With r²SCAN on HSE06 geometries, we obtain for a tungsten interstitial defect (W_i) in GaAs (charge +3, spin 3/2, about Td symmetry, nucleus: As with 4 Ga at 2.51 to 2.53 Å and 1 W at 2.81 Å, 2.81 Å from the atom with the most spin, mean of 6 alike) a quadrupole coupling eQVzz/h of ⁷⁵As of -45.5 MHz and a net spin on the atom (in its Voronoi cell) of 0.083 electrons.